Computed values

Calculations on In3PSbAs (Pmm2) with SevenNet-l3i5 (machine-learned potential) yield a bulk modulus of 45 GPa. With DFT (PBEsol), we obtain for NiTiSi (F-43m, #216) a bulk modulus of 171 GPa. With SevenNet-0 (machine-learned potential), we obtain for SnCd3MgSiO8 (R3m, #160) a bulk modulus of 129 GPa. With PET-OMat-S (machine-learned potential), we obtain for Cu3Au2 (C2/m, #12) a bulk modulus of 137 GPa.